Computed values

We ran HSE06 on r2SCAN geometries on an O atom (bonded to 1 In, 1 Ga and 2 Zn; to 1 In, 1 Ga and 1 Zn without the defect; 3.75 Å from the defect) at interstitial H (charge +1; as a hydroxyl; nearest metals Zn at 2.2 Å, Zn at 2.4 Å, In at 2.5 Å, Ga at 2.7 Å and Ga at 2.8 Å) in am-InGaZnO4 (remark: such values missed their lab check; a learned potential made the glass) and found that its ¹⁷O QCC (C_Q) is -3.06 MHz.